{"compound": "GeSi3", "space_group": "R3m", "method": "HSE", "calculated band gap [eV]": 1.11}